First-principles data

compound, space group, functional, result
SrGa2N2, R-3m, phonons at Γ and the response to a field (r2SCAN), "static permittivity, as AMSET was given it 16.7; polar phonon's effective energy 67 meV"
TiMgN2, "R-3m, no. 166", r2SCAN+rVV10, shear modulus 174 GPa; Young's modulus 413 GPa
FeCaNa3O4, "P-1, no. 2", "harmonic phonons in HSE06 (as a correction to r2SCAN's, with PBEsol+U's Born charges)", mean phonon frequency by HSE06 284 cm⁻¹; zero-point energy by HSE06 52.8 meV per atom; lowest phonon among the waves that double the cell (negative if imaginary) by HSE06 50 cm⁻¹; top of the phonon spectrum by HSE06 688 cm⁻¹; mean force constant of Fe by HSE06 345.6 N/m
AlCuSiSe4, "I-4, no. 82", TASK, calculated excess of the least direct gap over the band gap in TASK 0.16 eV
ScKS2, "R-3m, no. 166", r2SCAN+rVV10, "hole mass in the heaviest direction 4.28 mₑ; holes' distance to the next band at their edge 0.00 eV; holes' least distance to the next band, among the states near their edge 0.00 eV; distance from the holes' edge to the other spin's 0.00 eV"
Ru3Tc, "P6_3/mmc, no. 194", r2SCAN, "spin polarisation of the current, negative for the minority spin 0.00 %; lowest plasma frequency of any direction 6.04 eV; highest plasma frequency of any direction 6.97 eV; resistivity times mean free path 7.4 10⁻¹⁶ Ω m²; resistivity times mean free path, along the best axis 6.0 10⁻¹⁶ Ω m²; resistivity times mean free path, along the worst axis 8.3 10⁻¹⁶ Ω m²"
Bi2Ag3Rb3, "R-3m, no. 166", r2SCAN+rVV10, volume 34 Å³ per atom
MgP4, "P2_1/c, no. 14", "PBEsol, with the gap widened to HSE06's", electronic permittivity with the gap widened to HSE06's 9.2; static permittivity with the gap widened to HSE06's 12.6
ZnCd2Se2S, "Cm, no. 8", r2SCAN, volume 25 Å³ per atom
NbSc6O12, "R-3, no. 148", "r2SCAN, with independent particles", film's extinction coefficient k at 248 nm 0.59; film's refractive index n at 248 nm 2.62
SrSi2O5, "C2/c, no. 15", r2SCAN, volume 14 Å³ per atom
Sn3Ti10Sb3 (10-10), "P-62m, no. 189", r2SCAN+rVV10, surface energy 1.6 J/m²
MgGd3O, "Pm-3m, no. 221", r2SCAN, volume 23 Å³ per atom
ZrTeS, "P3m1, no. 156", rev-vdW-DF2, volume 26 Å³ per atom
huntite-type NdGa3B4O12, -, r2SCAN, shear modulus 65 GPa; Young's modulus 175 GPa
Mo2S3, "P2_1/m, no. 11", "r2SCAN, from the Fermi surface", mean plasma frequency 2.84 eV